With DFT (PBEsol), we obtain for a neutral O vacancy (site 1 of 6) in In2GaAlO6 in Cm (30-atom cell) a greatest distance moved by any host atom of 0.846 angstrom.
With DFT (PBE), we obtain for a neutral H interstitial in MnNiTi2O6 in R3 (40-atom cell) a greatest distance moved by any host atom of 0.200 angstrom.
With DFT (PBE), we obtain for a V_B⁰ center (site 2 of 4) in orthorhombic WFe2B3 in Amm2 (36-atom cell) a greatest distance moved by any host atom of 0.058 angstrom.
Calculations on a Mg_i⁰ center in tetragonal LiCaMg2 in P4/mmm (32-atom cell) with DFT (PBE) yield a greatest distance moved by any host atom of 3.072 angstrom.
Calculations on an O_i⁰ center in monoclinic SeS in P2 (24-atom cell) with PBE+D3(BJ) yield a greatest distance moved by any host atom of 0.446 angstrom.
With DFT (PBE), we obtain for a Ge_i⁰ center in trigonal SnGe5 in P3m1 (24-atom cell) a greatest distance moved by any host atom of 0.148 angstrom.
Calculations on a neutral F interstitial in GaF3 in R-3c (32-atom cell) with DFT (PBEsol) yield a greatest distance moved by any host atom of 0.386 angstrom.
Calculations on a neutral Ti vacancy in TiW2 in Cmmm (36-atom cell) with DFT (PBE) yield a greatest distance moved by any host atom of 0.103 angstrom.
Calculations on an O_i⁰ center in rhombohedral Al4Hf2C5 in R-3m (33-atom cell) with DFT (PBE) yield a greatest distance moved by any host atom of 0.328 angstrom.
With DFT (PBEsol), we obtain for a Kr_i⁰ center in orthorhombic ZrO2 in Ccce (under +2% of biaxial strain in the (110) plane, 24-atom cell) a greatest distance moved by any host atom of 1.970 angstrom.
With DFT (PBE), we obtain for a V_O⁰ center in 3R-CuInO2 (28-atom cell) a greatest distance moved by any host atom of 0.400 angstrom.
With DFT (PBE), we obtain for a neutral Sb interstitial in Ga2PSb in R3m (28-atom cell) a greatest distance moved by any host atom of 1.850 angstrom.
With DFT (PBE), we obtain for a neutral H interstitial in InGa2AlO6 in R3 (40-atom cell) a greatest distance moved by any host atom of 0.345 angstrom.
With DFT (PBEsol), we obtain for an O_i⁰ center in stishovite (SiO2) in P42/mnm (48-atom cell) a greatest distance moved by any host atom of 0.591 angstrom.
With DFT (PBE), we obtain for a Li_i⁰ center in cubic ordered In0.25Ga0.75Sb in P-43m (32-atom cell) a greatest distance moved by any host atom of 0.078 angstrom.
Calculations on a neutral O interstitial in SnSiO4 in Pc (24-atom cell) with r2SCAN meta-GGA (remark: doubtful) yield a greatest distance moved by any host atom of 0.763 angstrom.
Calculations on an O_i⁰ center in trigonal InAl2N3 in P3m1 (36-atom cell) with DFT (PBEsol) yield a greatest distance moved by any host atom of 0.670 angstrom.
Calculations on a neutral Cu interstitial in Cu2Al3 in P-3m1 (45-atom cell) with r2SCAN meta-GGA yield a greatest distance moved by any host atom of 0.076 angstrom.
With DFT-LDA, we obtain for an O_i⁰ center in monoclinic MnRhP4 in P2/m (24-atom cell) (remark: doubtful) a greatest distance moved by any host atom of 0.668 angstrom.
With r2SCAN meta-GGA, we obtain for a C_i⁰ center in H-phase Ti2CS (32-atom cell) a greatest distance moved by any host atom of 0.638 angstrom.
With r2SCAN meta-GGA, we obtain for a B_i⁰ center in cubic CaB6 in Pm-3m (56-atom cell) a greatest distance moved by any host atom of 0.780 angstrom.
Calculations on a Sc_i⁰ center in rhombohedral Sc2O3 in R-3c (40-atom cell) with DFT (PBEsol) yield a greatest distance moved by any host atom of 0.433 angstrom.
Calculations on a neutral N interstitial in HfZrN2 in P4/mmm (32-atom cell) with DFT (PBE) yield a greatest distance moved by any host atom of 0.346 angstrom.
With DFT-LDA, we obtain for a Cu_i⁰ center in trigonal Se in P3121 (27-atom cell) a greatest distance moved by any host atom of 0.368 angstrom.
With DFT (PBEsol), we obtain for a H_i⁰ center in FeSi-type RuSi in P213 (32-atom cell) a greatest distance moved by any host atom of 0.101 angstrom.
With DFT (PBE), we obtain for a neutral O vacancy (site 3 of 4) in MgZnW2O8 in P2 (24-atom cell) a greatest distance moved by any host atom of 0.194 angstrom.
Calculations on an In_i⁰ center in trigonal InAl2Sb3 in P3m1 (36-atom cell) with DFT (PBEsol) yield a greatest distance moved by any host atom of 0.320 angstrom.
Calculations on a V_O⁰ center in spinel Mg2SiO4 (28-atom cell) with r2SCAN meta-GGA yield a greatest distance moved by any host atom of 0.088 angstrom.
With DFT (PBE), we obtain for a C_i⁰ center in cubic Zn2La in Fd-3m (24-atom cell) a greatest distance moved by any host atom of 0.275 angstrom.
With DFT (PBE), we obtain for a neutral Ga interstitial in InGaAl2O6 in R3 (40-atom cell) a greatest distance moved by any host atom of 1.443 angstrom.
Calculations on a B_i⁰ center in orthorhombic TiMo2Si6 in C222 (36-atom cell) with DFT (PBE) yield a greatest distance moved by any host atom of 0.352 angstrom.
Calculations on an O_i⁰ center in AlB2-type YB2 (24-atom cell) with DFT (PBEsol) yield a greatest distance moved by any host atom of 0.434 angstrom.